DFT results

Formula & Case & Theory & Remark & Log10 of the rate constant of the reaction from the adsorbed state in s⁻¹ (250 °C) \\
\hline
amorphous SiO$_{2}$ with 4.1 OH/nm² & reaction O-H* + Ru(chd)(CO)3 → O-Ru(CO)3(chd·H)* (Ru(chd)(CO)3 = tricarbonyl(1,3-cyclohexadiene)ruthenium) at a full inhibitor layer of acetic acid (bound by AcOH + OH* → C2H3O2* + H2O; 3.4 per nm²), less one molecule per cell,, at a gas pressure of 10 Pa, in a 1.45 nm² simulation cell & transition-state theory on rev-vdW-DF2//r²SCAN+rVV10 & not checked against measurements; an unconfirmed saddle; one patch of a glass that a learned potential made; the slab has a lower form; with estimated vibrations & -0.7 \\